Calculated properties

Task: estimate the r2SCAN result for the Ir$_{3}$MgGe$_{2}$(001) surface (Pnma, No. 62) (remark: on (001), O next to Mg, H to Ir).
Answer: kinetic barrier to dissociation of surface-bound H$_{2}$O with the r2SCAN meta-GGA 0.37 eV and r2SCAN transition-state energy for H$_{2}$O dissociation -0.49 eV

Task: estimate the r2SCAN result for the (0001) surface of Ti13Sn8N7 (R3m) (remark: on the first side of (0001), next to Sn).
Answer: kinetic barrier to dissociation of surface-bound H$_{2}$O with the r2SCAN meta-GGA 1.36 eV, dissociative adsorption barrier of gas-phase H$_{2}$O (r2SCAN) 1.26 eV, E$_{ads}$(dissociated H$_{2}$O, adjacent fragments, r2SCAN) 0.71 eV and r2SCAN transition-state energy for H$_{2}$O dissociation 1.26 eV

Q: What does r2SCAN give for the tetragonal AlPt$_{3}$(101) surface (P4/mbm, No. 127) (remark: on (101), nearest to Al and Pt)?
A: The kinetic barrier to dissociation of surface-bound H$_{2}$O with the r2SCAN meta-GGA is 0.48 eV, the E$_{ads}$(dissociated H$_{2}$O, adjacent fragments, r2SCAN) is -0.94 eV and the r2SCAN transition-state energy for H$_{2}$O dissociation is -0.26 eV.

Q: What does r2SCAN give for the Zr$_{3}$AlN$_{2}$(10-10) surface (P6$_{3}$/mmc, No. 194) (remark: on (10−10), next to Zr)?
A: The kinetic barrier to dissociation of surface-bound H$_{2}$O with the r2SCAN meta-GGA is 0.30 eV and the r2SCAN transition-state energy for H$_{2}$O dissociation is -0.54 eV.